Relaxed structures from a DFT study of Mg on Ga's site near the interface of amorphous Al2O3 on amorphous InGa3Zn2O8

They can include metastable forms and reference structures, such as a clean host or a free molecule. Learned potentials proposed many of the starting structures, and made any amorphous part.

A periodic cell (Al104Ga59In20MgO316Zn40, charge -1), relaxed in HSE06:
540
Lattice="11 11 0 -11 11 0 0 0 25.3497" pbc="T T T"
Ga -2.63 3.937 0.22
O -3.138 9.362 0.217
O 7.865 9.357 0.225
Ga -2.631 14.94 0.219
O 0.271 9.9 0.273
O 0.278 20.895 0.27
In 2.529 3.891 0.393
In 2.526 14.901 0.404
O -5.388 7.194 0.709
O 5.616 7.186 0.717
Zn -3.476 11.302 0.695
Zn 7.539 11.304 0.7
Zn -7.407 11.679 0.67
Zn 3.58 11.686 0.668
Ga -1.423 9.083 0.922
Ga -5.462 16.236 0.941
Ga 5.541 16.243 0.947
Ga -1.418 20.079 0.923
Ga 3.424 7.326 0.98
Ga 3.441 18.335 0.982
O -2.061 5.491 1.147
O 3.681 5.461 1.11
O -2.057 16.491 1.146
O 3.684 16.467 1.119
In -0.032 6.189 1.233
O 1.501 7.715 1.173
O -5.217 14.18 1.192
O 5.784 14.187 1.196
In -0.027 17.187 1.236
O 1.511 18.712 1.173
O -2.019 2.859 1.596
O -2.022 13.858 1.593
O 0.337 0.988 1.731
Zn -0.07 2.876 1.654
O -7.722 10.12 1.742
O 3.268 10.131 1.745
O 0.331 11.992 1.73
O -8.033 13.303 1.668
O 2.96 13.307 1.671
Zn -0.074 13.879 1.652
Zn -9.565 9.692 1.885
Zn 1.427 9.693 1.885
O -2.03 10.54 2.14
O 8.977 10.537 2.139
O -4.727 11.349 2.19
O 6.282 11.354 2.191
O 0.727 4.483 2.34
O -1.133 7.799 2.322
O 0.738 15.481 2.337
O -1.129 18.795 2.324
Ga -4.959 13.095 2.611
Ga 6.043 13.098 2.612
O 3.917 7.817 2.74
O -5.018 5.52 2.784
Zn -2.704 6.414 2.772
O -7.075 7.818 2.752
O -5.022 16.509 2.779
Zn -2.702 17.407 2.774
O -3.758 8.004 3.104
O 7.24 7.997 3.099
Ga -0.722 11.388 3.131
Ga 10.284 11.382 3.132
Zn -2.316 3.671 3.278
Ga -5.393 7.295 3.324
Ga 5.601 7.289 3.298
Zn -2.315 14.658 3.283
Ga -7.158 9.879 3.456
Ga 3.835 9.888 3.455
In -3.719 10.01 3.475
In 7.28 10.003 3.469
Ga -8.179 13.02 3.452
Ga 2.82 13.026 3.456
O 0.364 9.843 3.587
O 0.371 20.839 3.589
O 0.94 6.737 3.885
O -3.724 13.435 3.935
O 7.279 13.447 3.933
O -6.352 13.539 3.853
O 4.649 13.545 3.852
Zn -6.232 15.575 3.905
Zn 4.768 15.582 3.906
O 0.945 17.734 3.879
Ga -0.301 8.085 3.959
Ga -0.296 19.081 3.96
Ga 1.252 4.825 4.071
O -8.142 11.358 4.132
O 2.854 11.365 4.139
Ga 1.254 15.825 4.075
O -1.002 1.831 4.282
O -2.318 5.238 4.307
Zn 2.796 7.14 4.291
O -1.006 12.838 4.281
O -2.321 16.227 4.305
Zn 2.796 18.14 4.298
O -5.589 9.749 4.385
O 5.408 9.753 4.376
O 1.754 2.959 4.566
O 1.754 13.964 4.572
O 3.092 5.212 4.651
O 3.095 16.215 4.659
O 8.615 10.668 4.947
O -8.049 8.921 5.014
O 2.943 8.924 5.003
O -2.381 10.668 4.954
O -5.874 7.216 5.149
O 5.115 7.215 5.125
Zn -9.407 10.34 5.123
Zn 1.584 10.343 5.12
Ga -2.706 12.508 5.215
Ga 8.295 12.511 5.207
O -0.991 8.017 5.626
Ga -5.533 13.446 5.562
Ga 5.468 13.457 5.56
O -5.106 15.251 5.616
O 5.895 15.261 5.617
O -0.987 19.014 5.626
O 0.509 4.697 5.808
O 0.513 15.703 5.816
Zn -0.315 2.91 5.869
Zn -0.32 13.92 5.879
Ga -6.396 8.847 5.969
Ga 4.602 8.845 5.954
O -4.374 12.142 6.105
O 6.627 12.151 6.1
In -3.205 4.976 6.21
In -3.208 15.969 6.212
Zn 4.792 5.866 6.402
Zn 4.791 16.862 6.421
O -2.262 2.85 6.492
In 2.426 3.858 6.508
O -2.258 13.837 6.504
In 2.423 14.866 6.519
Zn -0.264 6.337 6.58
Zn -0.265 17.339 6.606
In -1.892 9.572 6.714
In 9.102 9.564 6.704
O 0.549 10.29 6.694
O -6.968 13.436 6.731
O 4.034 13.452 6.729
O 0.577 21.295 6.704
O -6.47 10.437 6.987
O 4.522 10.443 6.965
O -3.916 9.172 7.23
O 7.078 9.177 7.216
O 0.949 2.482 7.443
Ga -4.701 10.815 7.389
Ga 6.288 10.816 7.37
O -1.819 5.712 7.468
O 1.328 7.062 7.454
O 0.946 13.48 7.457
O -1.818 16.686 7.465
O 1.323 18.073 7.473
O -4.704 17.017 7.638
O 3.613 5.084 7.712
O -4.703 6.01 7.655
O 3.603 16.095 7.731
O -6.788 8.044 7.782
O 4.214 8.048 7.756
Ga 0.843 8.743 7.78
Zn -9.526 11.604 7.79
Zn 1.46 11.593 7.784
Ga 0.844 19.757 7.799
O -2.153 11.25 8.113
O 8.864 11.262 8.078
Ga -6.569 12.922 8.443
Ga 4.425 12.929 8.44
O -0.898 8.809 8.466
In -2.956 13.226 8.505
In 8.036 13.211 8.482
O -0.907 19.828 8.458
Ga 3.851 9.785 8.64
Zn 2.875 6.696 8.695
Ga -7.15 9.784 8.664
O -4.881 12.176 8.693
O 6.112 12.174 8.679
Zn 2.856 17.695 8.714
In -4.838 7.823 8.783
In 6.171 7.822 8.774
O -8.97 9.522 8.928
O 2.026 9.542 8.882
O -7.856 11.734 8.886
O 3.142 11.736 8.87
Ga -5.567 15.838 8.931
O -3.891 15.001 9.046
Ga 5.445 15.832 8.952
O -3.884 3.986 9.055
Ga 0.365 2.757 9.218
Zn -2.227 5.115 9.237
Ga 0.368 13.759 9.232
Zn -2.26 16.181 9.265
O -1.361 3.213 9.522
O -1.353 14.23 9.55
O -5.525 9.713 9.617
O 5.473 9.707 9.595
O -6.524 14.304 9.64
O 4.474 14.306 9.641
O 0.271 0.889 9.68
O 0.249 11.881 9.697
O 1.603 3.971 9.834
Ga -1.419 10.965 9.824
Ga 9.606 10.956 9.779
O 4.807 6.304 9.929
Ga -1.532 7.913 9.928
O 1.609 14.961 9.866
O -3.21 18.282 9.939
O -6.138 6.291 9.975
O -3.25 7.325 9.992
Ga -1.503 18.925 9.952
O -0.894 17.252 10.323
O -0.991 6.231 10.4
Zn -9.066 11.067 10.386
Zn 1.926 11.056 10.357
Zn 6.257 11.266 10.547
O 2.026 6.953 10.581
Zn -4.709 11.255 10.562
O -2.791 12.04 10.579
O 8.214 12.007 10.557
O 2.126 17.903 10.654
Ga 3.076 3.364 10.825
Ga 3.088 14.349 10.849
O -1.227 9.48 10.993
O -1.138 20.509 10.958
In 0.721 5.427 11.166
In 0.721 16.408 11.212
O 2.973 9.797 11.32
O -8.01 9.812 11.352
O 2.428 12.748 11.504
O -8.552 12.774 11.534
In -1.862 2.565 11.687
In -1.836 13.628 11.694
Zn -3.135 6.273 11.766
Ga 4.499 6.349 11.768
Ga 4.454 17.337 11.783
Zn -3.174 17.377 11.83
Ga 2.197 8.274 11.88
Ga 2.23 19.278 11.909
O -0.042 3.563 11.984
O 3.558 4.672 12.034
O 5.287 12.046 12.026
O -5.661 12.02 12.076
O -0.003 14.553 12.077
O -2.79 15.475 12.139
O 3.599 15.639 12.073
O -2.812 4.406 12.184
O -4.902 6.868 12.432
O 6.069 6.888 12.431
Zn 3.671 11.16 12.509
Zn -7.286 11.137 12.557
O -0.648 1.089 12.82
Ga 1.12 1.558 12.848
O -0.7 12.067 12.812
Ga 1.076 12.541 12.802
Ga -1.089 20.118 12.825
O 3.483 7.453 12.949
Ga -1.137 9.09 12.851
O -2.419 18.9 12.879
O -7.463 7.473 12.981
O -2.488 7.825 12.977
O 0.634 8.321 12.989
O 0.687 19.352 13.017
O 0.64 5.646 13.286
O 0.652 16.664 13.309
Ga -4.792 12.867 13.416
Ga -4.25 8.219 13.547
Mg 6.764 8.418 13.533
O 1.982 11.06 13.515
Ga 6.276 12.532 13.498
O -8.974 11.096 13.553
O -2.953 13.106 13.616
Al 0.056 4.061 13.698
O 8.105 13.05 13.67
O 6.036 14.449 13.721
O -4.989 14.671 13.677
Zn 4.138 4.154 13.767
O -4.433 10.012 13.791
O 6.613 10.431 13.839
Al -3.16 15.111 13.825
Al 0.158 15.071 13.846
Zn 4.237 15.056 13.78
Al -3.211 3.995 13.864
O 1.377 13.797 14.047
O 1.301 2.879 14.082
Al 0.742 7.057 14.274
Al 0.723 18.08 14.293
O -1.274 10.021 14.433
O 9.743 10.048 14.416
O -1.444 4.044 14.619
Ga -1.543 11.947 14.574
Ga 9.475 11.945 14.6
O -1.456 15.021 14.592
O -3.51 5.55 14.817
Al -7.229 7.492 14.82
Al 3.799 7.505 14.776
O -3.474 16.624 14.79
O 4.23 5.708 15.009
O 4.237 16.69 15.001
O -5.2 7.608 15.11
O 5.743 7.65 15.126
O -7.595 9.298 15.101
O 3.399 9.293 15.096
Al 2.046 10.475 15.149
O -5.465 12.36 15.118
Al -8.948 10.484 15.181
O 2.135 6.805 15.263
O -0.637 7.272 15.315
Al -4.508 10.838 15.317
O 5.565 12.39 15.294
O 2.125 17.805 15.268
O -0.649 18.313 15.342
O 3.327 3.442 15.507
Al 6.542 10.916 15.498
O 3.327 14.431 15.534
Al -5.095 16.838 15.597
Al -5.111 5.798 15.661
Al -2.199 6.468 15.704
Al -2.216 17.524 15.734
Al 1.523 13.519 15.82
Al 2.573 16.125 15.844
O -0.415 1.923 15.905
Al 1.489 2.537 15.857
Al 2.603 5.15 15.894
Al -1.007 8.983 15.925
O -2.917 11.379 15.904
O -0.434 12.91 15.875
O 0.854 15.299 15.881
Al -1.041 20.031 15.916
O 0.715 9.651 16.036
O 8.181 11.347 16.032
O 0.698 20.681 16.049
O 0.904 4.3 16.14
O -2.684 8.2 16.08
O -8.67 11.982 16.058
O 2.329 11.956 16.055
O -2.72 19.249 16.072
Al -6.164 13.717 16.164
Al 4.831 13.728 16.227
Al -1.109 3.583 16.406
Al -1.133 14.577 16.372
O -5.22 9.799 16.527
O -5.133 15.148 16.462
O 5.846 15.161 16.544
O 5.769 9.81 16.577
Al -4.346 8.219 16.742
Al 6.598 8.209 16.734
Al -6.886 9.347 16.743
Al 4.105 9.347 16.737
O -1.937 5.2 16.944
O -1.937 16.199 16.924
O -2.826 2.896 16.968
O -6.894 7.634 17.012
O -2.833 13.888 16.954
O 4.133 7.661 17.088
O -4.242 6.392 17.193
O -4.227 17.377 17.167
Al -3.614 15.447 17.34
Al -3.604 4.445 17.37
Al -2.942 12.224 17.465
Al 8.091 12.253 17.541
O 2.724 5.33 17.639
O -8.05 10.204 17.625
O 2.96 10.205 17.644
O 2.653 16.304 17.595
O -6.588 12.959 17.659
O 4.368 12.989 17.724
O 1.646 2.546 17.824
Al 1.211 9.628 17.768
O 1.629 13.575 17.769
Al 1.192 20.635 17.779
Al -8.22 12.038 17.918
Al 2.769 12.032 17.922
O -0.715 9.126 18.111
Al 2.932 17.972 18.139
O -0.718 20.136 18.138
O -0.593 3.479 18.229
Al 1.265 4.366 18.225
Al 2.96 6.996 18.186
O 1.493 7.971 18.249
O -0.582 14.488 18.19
O 1.484 18.968 18.23
O -4.361 11.625 18.33
O 6.632 11.647 18.343
Al 1.276 15.346 18.326
O 6.936 8.539 18.465
O -4.051 8.551 18.47
O -1.538 11.832 18.471
Al 0.022 12.819 18.523
Al 0.042 1.827 18.576
O 0.213 5.755 18.584
O -10.01 11.212 18.612
O 0.991 11.223 18.578
O 9.471 11.857 18.559
O 0.218 16.745 18.6
Al -3.648 6.847 18.94
Al -1.443 16.074 18.941
Al -3.656 17.844 18.923
Al -1.429 5.075 18.964
Al -0.152 7.451 18.964
Al -0.16 18.454 18.953
O -3.392 4.797 19.095
O -1.907 6.88 19.109
O -3.398 15.791 19.071
O -1.911 17.875 19.078
Al -5.757 12.562 19.203
Al 5.218 12.567 19.239
Al -1.436 10.267 19.335
Al -4.52 10.073 19.389
Al 6.475 10.073 19.369
Al 9.558 10.265 19.365
O -6.182 9.366 19.639
O 4.833 9.366 19.673
O -7.485 11.937 19.658
O 3.478 11.925 19.693
O 3.554 6.827 19.817
O 3.553 17.802 19.764
O 1.957 4.276 20.046
O 6.059 6.448 20.088
O -4.943 6.454 20.095
O -4.938 13.919 20.129
O 6.056 13.928 20.146
O 1.978 15.252 20.059
O -2.929 10.096 20.219
O 8.052 10.077 20.227
O 0.572 12.909 20.239
O 0.577 1.895 20.287
Al -9.925 11.15 20.496
Al 1.093 11.163 20.465
Al -4.757 15.708 20.513
Al 6.244 15.714 20.524
Al -6 7.843 20.623
Al 5.01 7.839 20.649
O -8.799 9.749 20.6
O 2.191 9.741 20.593
O -5.176 11.472 20.622
O 5.82 11.481 20.634
O -1.12 4.709 20.688
O 0.288 7.499 20.684
Al -7.124 10.479 20.667
Al 3.866 10.459 20.69
O -1.131 15.713 20.669
O 0.277 18.51 20.674
Al 3.025 5.494 20.812
O -0.458 10.341 20.765
Al 3.032 16.501 20.809
O -0.47 21.327 20.798
Al 1.41 3.066 21.225
Al 1.399 14.043 21.236
O 4.457 4.6 21.383
O 4.457 15.612 21.392
Al 0.148 5.83 21.534
Al 1.828 8.15 21.532
Al -4.33 12.83 21.474
Al 6.665 12.834 21.487
Al 0.129 16.839 21.516
Al 1.818 19.152 21.528
O -4.657 8.613 21.588
O 6.348 8.574 21.639
O 1.903 6.258 21.937
O -7.315 8.195 21.875
O 3.689 8.234 21.895
Al -3.291 9.583 21.878
Al 7.698 9.573 21.891
O 1.887 17.252 21.913
O -3.724 4.888 22.035
O -2.657 13.354 21.975
O 8.339 13.353 21.985
O -3.727 15.884 22.028
Al -2.037 4.227 22.149
Al -2.037 15.226 22.142
O -8.226 13.449 22.242
O -9.898 11.382 22.294
O 1.105 11.414 22.262
O 2.773 13.462 22.254
O 0.522 3.998 22.396
O 0.496 14.985 22.386
O -6.991 10.938 22.474
O 4.007 10.943 22.488
Al -0.274 10.185 22.576
Al -6.777 14.384 22.647
Al -0.284 21.172 22.603
O -1.806 9.064 22.705
Al 4.222 14.397 22.658
O -1.815 20.059 22.725
O -1.119 6.041 22.77
O -3.796 11.101 22.847
O -5.288 13.45 22.839
O -1.128 17.041 22.759
O 7.198 11.098 22.858
O 5.711 13.462 22.851
O 0.907 8.837 23.035
Al -8.427 11.827 23.038
Al 2.571 11.834 23.037
O 0.902 19.815 23.037
Al -4.343 5.776 23.443
O -5.91 6.406 23.434
O 5.083 6.406 23.436
Al -4.349 16.774 23.436
Al -1.666 7.483 23.536
Al -6.705 7.922 23.476
Al 4.297 7.928 23.487
Al -5.528 10.814 23.506
Al 5.467 10.813 23.523
Al -2.473 12.36 23.457
Al 8.523 12.357 23.464
Al -1.671 18.475 23.545
O -1.672 3.784 23.942
O -0.967 11.482 23.861
O 10.026 11.478 23.879
O -1.678 14.786 23.94
O -3.338 7.121 24.025
O -3.339 18.108 24.037
Al 0.093 3.976 24.063
O -5.536 9.154 24.131
Al 0.088 14.974 24.059
O 5.461 9.157 24.157
O -6.89 14.478 24.407
O 4.108 14.489 24.417
O 2.961 8.031 24.638
O 2.967 19.03 24.634
O -8.842 11.563 24.694
O 2.147 11.561 24.687
O -4.302 4.595 24.831
Al 1.125 8.397 24.775
Al -5.231 13.59 24.76
Al 5.765 13.594 24.768
O -4.306 15.587 24.824
Al 1.13 19.387 24.778
O -5.822 11.86 24.896
O 5.17 11.868 24.904
O -3.415 12.906 24.861
O 7.583 12.909 24.867
O 0.971 5.153 25.015
O -0.66 7.711 24.983
Al -4.349 8.195 25.048
O 0.969 16.153 25.008
O -0.658 18.703 24.987
O 0.564 2.598 25.064
Al 6.653 8.19 25.057
O 0.557 13.599 25.063
Al 0.444 0.754 25.214
Al 0.437 11.756 25.213
